r2SCAN on HSE06 geometries predicts that platinum in an interstitial position (Pt$_{i}$) in β-Si$_3$N$_4$ (charge +1, spin 1/2, about Ci symmetry, nucleus: Si with 4 N at 1.71 to 1.77 Å, 2.8 Å from the atom with the most spin, mean of 2 alike) has an atomic spin population (Voronoi partitioning) of -0.002 electrons. r2SCAN on HSE06 geometries gives Sn on Zn's site in wurtzite ZnO (P63mc) (charge +1, spin 1/2, about C3v symmetry, nucleus: Sn with 4 O at 2.01 to 2.02 Å, part of the defect and with the most spin) (remark: probably depends on the cell's size) an atomic spin population (Voronoi partitioning) of 0.131 electrons. r2SCAN on HSE06 geometries predicts that a vacancy of O next to a vacancy of O in HfSiO4 (I41/amd) (charge -3, spin 1/2, about C1 symmetry, nucleus: Si with 3 O at 1.71 to 1.75 Å, 2.66 Å from the atom with the most spin) has an atomic spin population (Voronoi partitioning) of 0.111 electrons. DD-PBE0 on HSE06 geometries predicts that Ga on Si's site next to a vacancy of Si in diamond cubic Si (Fd-3m) (charge 0, spin 1/2, about Cs symmetry, nucleus: Si with 4 Si at 2.36 Å, 5.92 Å from the atom with the most spin) has an atomic spin population (Voronoi partitioning) of 0.013 electrons. PBEsol on HSE06 geometries predicts that the vacancy-hydrogen pair (V$_{Ga}$–H$_{i}$) in GaAs (charge 0, spin 1, about Cs symmetry, nucleus: As with 3 Ga at 2.44 to 2.47 Å, 3.68 Å from the atom with the most spin) (remark: the ground state is unsure; not a gapped ground state in this method) has an atomic spin population (Voronoi partitioning) of 0.123 electrons. DD-PBE0 on HSE06 geometries gives the boron-fluorine pair (B$_{C}$–F$_{C}$) in 4H-SiC (4H polytype, charge +1, spin 1/2, on the quasi-cubic site of C and the quasi-cubic site of C, about C1 symmetry, nucleus: Si with 4 C at 1.87 to 1.89 Å, 2.91 Å from the atom with the most spin) (remark: this charge is never the stable one) an atomic spin population (Voronoi partitioning) of 0.019 electrons. r2SCAN on HSE06 geometries predicts that C on O's site next to Mg on Si's site in α-quartz SiO2 (P3221) (charge -1, spin 1/2, about C1 symmetry, nucleus: Si with 4 O at 1.60 to 1.63 Å, 2.9 Å from the atom with the most spin) has an atomic spin population (Voronoi partitioning) of 0.011 electrons. r2SCAN on HSE06 geometries predicts that C on Al's site next to interstitial O in alpha-Al2O3 (R-3c) (charge 0, spin 1/2, about C1 symmetry, nucleus: C with 3 O at 1.20 to 1.35 Å, part of the defect, 2.43 Å from the atom with the most spin) (remark: this charge is never the stable one) has an atomic spin population (Voronoi partitioning) of 0.061 electrons. r2SCAN on HSE06 geometries gives a nitrogen monovacancy (V$_{N}$) in Si$_2$N$_2$O (Cmc2$_1$) (charge 0, spin 1/2, about C1 symmetry, nucleus: Si with 1 O at 1.63 Å and 2 N at 1.72 to 1.75 Å, 3.22 Å from the atom with the most spin) (remark: a lower, rearranged state exists; the state is in doubt) an atomic spin population (Voronoi partitioning) of 0.171 electrons. PBEsol on HSE06 geometries gives a lanthanum-on-hafnium substitution (La$_{Hf}$) in ordered Hf$_{0.5}$Zr$_{0.5}$O$_2$ (Pc) (polar orthorhombic phase, Hf and Zr in alternate (001) planes, charge +1, spin 1, about C1 symmetry, nucleus: La with 8 O at 2.29 to 3.04 Å, part of the defect, 4.7 Å from the atom with the most spin) (remark: a lower, rearranged state exists; the defect's images may have set the spin's place) an atomic spin population (Voronoi partitioning) of 0.049 electrons. DD-PBE0 on HSE06 geometries predicts that a vacancy of O in hexagonal La2O3 (P-3m1) (charge -2, spin 1, on the O site with 4 La at a mean 2.39 Å, about C3v symmetry, nucleus: La with 7 O at 2.37 to 2.77 Å, 6.02 Å from the atom with the most spin) has an atomic spin population (Voronoi partitioning) of -0.085 electrons. hybrid DFT (HSE06) gives a vacancy of O in monoclinic HfO2 (P21/c) (charge -2, spin 1, on the O site with 4 Hf at a mean 2.20 Å, about C1 symmetry, nucleus: Hf with 6 O at 2.06 to 2.28 Å, 3.86 Å from the atom with the most spin) (remark: the ground state is unsure) an atomic spin population (Voronoi partitioning) of 0.170 electrons, an atomic s spin population ρ$_s$ (PAW sphere) of 0.002 electrons, a local p-channel spin population (PAW-sphere projection) of 0.003 electrons and a d-projected spin magnetization within the atom's PAW sphere of 0.116 electrons.